We ran r²SCAN on Co2NiAg [P4mm] and found that its net magnetic moment is 1.1 μB per atom.
We ran r²SCAN+rVV10 on Fe_Ti in geikielite (MgTiO3) [R-3] (1 in every 8 substituted) (remark: doubtful: the run may have ended in a false, metastable or unconverged electronic or spin state) and found that its net spin moment of the cell is 4 μB and its largest spin moment on one atom is 3.328 μB.
When the Cd4ZnSTe4(100) surface [Imm2] (t_film = 6.7 Å) is calculated with r²SCAN (remark: doubtful: the cells may differ in a second way, such as a distortion that only some of them made, so their differences needn't come from the stated change), the theoretical smallest direct gap is 1.645 eV.
We ran PBEsol on Ca2PbSnO6 [P21/c] and found that its volume is 13 Å³ per atom.